Q: What does HSE06@PBE give for CaAl2Si2-type As2BaMg2?
A: The calculated lowest direct band-gap energy E_dir is 2.251 eV.

Q: What does r2SCAN meta-GGA give for As2CaZn2 (No. 164)?
A: The calculated lowest direct band-gap energy E_dir is 0.916 eV.

Task: estimate the MACE-MPA-0 (machine-learned potential) result for AlBP2 (No. 160) ((11-20) biaxial strain, ε = -0.5%).
Answer: cell volume per atom 16.0 Å³/atom

In the lab, unstrained F2Sr (fluorite, Fm-3m) shows a highest zone-centre phonon of 383 cm⁻¹ (300 K).
Task: estimate the DFT-LDA result for fluorite-type F2Sr ((001) plane strained biaxially by -2.4%, remaining dimensions unchanged) (remark: without LO-TO splitting).
Answer: highest-frequency Γ mode without LO–TO splitting 337 1/cm

Q: What does DFT (PBEsol) give for As2Mg2Sr (No. 164) (remark: doubtful)?
A: The cell volume per atom is 24.6 Å³/atom.

As measured, Ti (P63/mmc) at ambient pressure has a = 2.95, c = 4.72 Å and a density of 4.5 g/cm³ (wire).
Task: estimate the DFT (PBEsol) result for α-Ti (at 3 GPa).
Answer: a 2.878 Å, c-axis length 4.551 Å, mass density 4.869 g/cc, avg. NN distance rNN 2.818 Å, smallest first-neighbour distance of titanium 2.818 Å and largest Ti–ligand distance in the first coordination shell 2.878 Å

Q: What does PET-OMAD-S (machine-learned potential) give for zinc-blende BeS (No. 216) (at 9 GPa)?
A: The κl,avg (300 K) is 314.9 W/(m K) and the mean κ_lat of the monoisotopic crystal at room temperature is 368.3 W/(m K).

Q: What does PBE+D4 give for Sr2NH (R-3m) (+2.4% uniaxial strain along [11-20], other dimensions held)?
A: The E_strain is 3.401 meV per atom and the stress along the uniaxial loading direction (positive for tension) is 2.392 GPa.

Task: estimate the r2SCAN meta-GGA result for Rb (Im-3m) (-0.8% biaxial strain in the (001) plane) (remark: doubtful: the k-mesh, or the interpolation on it, may be too coarse).
Answer: E_strain -0.066 meV per atom and average of the two in-plane principal stresses (tension taken as positive) 0.003 GPa

Q: What does DFT (PBEsol) give for D022 NbPd3 (No. 139)?
A: The bulk modulus K is 229 GPa.

Experimentally, CMo (P-6m2) has a formation enthalpy of -8.4 kJ/mol (simple hexagonal, 298 K).
Task: estimate the SevenNet-0 (machine-learned potential) result for γ-CMo.
Answer: formation energy -0.08 eV per atom

Q: What does DFT (PBEsol) give for B2CLaPt2 (No. 139)?
A: The cell volume per atom is 13.2 Å³/atom.